Calculated properties

When ScSbO (P4/nmm) is calculated with r2SCAN+rVV10, the magnetic moment is 0.00 μB/atom.
We ran r²SCAN on MnTc<sub>3</sub>O<sub>8</sub> (manganese technetium oxide) (C222) (remark: the magnetic order is undecided) and found that its maximum atomic magnetic moment μ<sub>max</sub> is 3.13 Bohr magnetons, its magnetization is 0.49 T, its absolute value of the spin polarization at E<sub>F</sub> is 100 % and its energy gain of the FM state over the most stable alternative spin configuration is -63 meV per magnetic atom.